DFT results

formula; symmetry; system; functional; result
tetragonal MgLaIrSi2 (magnesium lanthanum iridium silicide); #119; -; r2SCAN; density of states within about 0.2 eV of the Fermi energy 0.419 states/eV per atom
TiV2Si6; C222; -; HSE06; density of states within about 0.2 eV of the Fermi energy 0.240 states/eV per atom
monoclinic intermetallic PdNi2Sn4; #12; -; r2SCAN; density of states within about 0.2 eV of the Fermi energy 0.362 states/eV per atom
Ti6TaIn5; Cmmm; (010) surface, 6.6 Å film; PBEsol; density of states within about 0.2 eV of the Fermi energy 1.497 states/eV per atom
tetragonal Sc2BiO (scandium bismuth oxide); #129; -; PBEsol; "density of states within about 0.2 eV of the Fermi energy 0.442 states/eV per atom; Hill shear modulus 35.76 GPa; Young's modulus E in the Hill approximation 95.40 GPa; second-order elastic constant C11 149.3 GPa; second-order elastic constant C12 126.8 GPa; second-order elastic constant C13 32.01 GPa"
trigonal KLiHgF6 (potassium lithium mercury fluoride); #149; -; HSE06; density of states within about 0.2 eV of the Fermi energy 0.921 states/eV per atom
PtPd5; C2/m; (010) surface, 8.2 Å film; TM; density of states within about 0.2 eV of the Fermi energy 2.225 states/eV per atom
rhombohedral dizirconium carbide(11-20) slab; #166; film thickness 8.3 Å; HSE06; density of states within about 0.2 eV of the Fermi energy 0.568 states/eV per atom
tetragonal Rh2BaGeP(100) slab; #107; film thickness 6.0 Å; r2SCAN; density of states within about 0.2 eV of the Fermi energy 0.474 states/eV per atom
AlB2-type YB2; P6/mmm; -; HSE06; "density of states within about 0.2 eV of the Fermi energy 0.236 states/eV per atom; mean carrier speed at the Fermi energy 7.376 10⁵ m/s"
monoclinic TaSn2PtSe8 (tantalum tin platinum selenide); #6; sheet, 2-layer; LDA; density of states within about 0.2 eV of the Fermi energy 0.238 states/eV per atom
tetragonal intermetallic BaIn4Bi2(001) slab; #136; film thickness 8.0 Å; PBEsol; density of states within about 0.2 eV of the Fermi energy 0.383 states/eV per atom
cubic Hf6Al2N (hafnium aluminum nitride); #225; (111) surface plane, film thickness 5.0 Å; r2SCAN+SOC; density of states within about 0.2 eV of the Fermi energy 1.065 states/eV per atom
orthorhombic intermetallic NiAgIn2(100) slab; #44; film thickness 8.8 Å; HSE06; density of states within about 0.2 eV of the Fermi energy 0.289 states/eV per atom
rhombohedral intermetallic Fe3Ni(0001) slab; #166; film thickness 4.0 Å; PBEsol; "density of states within about 0.2 eV of the Fermi energy 0.982 states/eV per atom; spin polarisation in the vicinity of the Fermi level -59.59 %; maximum local spin moment 2.889 Bohr magnetons"
tetragonal intermetallic BaGa(100) slab; #139; film thickness 7.3 Å; LDA; density of states within about 0.2 eV of the Fermi energy 0.859 states/eV per atom